First-principles data

r²SCAN predicts that SnSiO3 in R3m has a formation energy per atom of -1.9 eV per atom. GGA-PBEsol gives Ni4PtPd4Co4 in I4/m a cell parameter a of 9.330 angstrom, a c of 3.647 angstrom, a volumetric mass density of 11.42 g/cm3 and a mean nearest-neighbor separation of 2.481 angstrom.